Simulation summary

Q: What does optB88-vdW//r²SCAN+rVV10 give for the reaction N-H* + Hf(MeCp)2Me2 → N-Hf(MeCp)2Me* + CH4 (Hf(MeCp)2Me2 = dimethylbis(methylcyclopentadienyl)hafnium) at a full inhibitor layer of acetic acid (bound by AcOH + NH2* → C2H3O2* + NH3; 4.3 per nm²) on amorphous Si$_3$N$_4$ with 4.3×10¹⁴ cm⁻² NH$_2$ and 4.3×10¹⁴ cm⁻² NH (1.16 nm² periodic slab model) (remark: not checked against measurements; a spectator ligand has slipped on or left its metal; its edge-sharing tetrahedra may be unusually reactive; one patch of a glass that a learned potential made; the slab has a lower form)?
A: The adsorbed-product state energy with respect to the isolated reactants is 0.03 eV and the ΔE$_{rxn}$ (separated reactants → separated products) is -0.19 eV.